Calculated properties

| compound | space group | system | functional | remark | result |
|---|---|---|---|---|---|
| wurtzite ZnO | - | zinc self-interstitial (Zn$_{i}$), charge state +2 | r2SCAN | such values missed their lab check, which had only other elements | initial-state Zn 2p binding-energy shift from the perfect crystal (one atom 0.0 Å from the defect's centre) 2.28 eV; initial-state Zn 2p binding-energy shift from the perfect crystal (mean over 3 atoms 2.4 Å from the defect's centre) 1.71 eV; initial-state Zn 2p binding-energy shift from the perfect crystal (mean over 3 atoms 2.7 Å from the defect's centre) 1.22 eV; initial-state Zn 2p binding-energy shift from the perfect crystal (mean over 3 atoms 3.8 Å from the defect's centre) 0.78 eV |
| InGaZnO$_{4}$ | No. 10 | silicon-for-gallium substitution adjacent to a zinc-on-gallium antisite (SiGa–ZnGa), Ga/Zn row ordering, q = 0 | r2SCAN | such values missed their lab check, which had only other elements | initial-state Zn 2p binding-energy shift from the perfect crystal (one atom 1.6 Å from the defect's centre) -0.08 eV; initial-state Zn 2p binding-energy shift from the perfect crystal (one atom 2.8 Å from the defect's centre) 0.04 eV; initial-state Zn 2p binding-energy shift from the perfect crystal (one atom 2.9 Å from the defect's centre) -0.21 eV; initial-state Ga 2p binding-energy shift from the perfect crystal (one atom 3.6 Å from the defect's centre) -0.20 eV; initial-state Zn 2p binding-energy shift from the perfect crystal (one atom 4.3 Å from the defect's centre, the lower in value of 2 sorts there) -0.27 eV; initial-state Zn 2p binding-energy shift from the perfect crystal (one atom 4.3 Å from the defect's centre, the higher in value of 2 sorts there) 0.28 eV |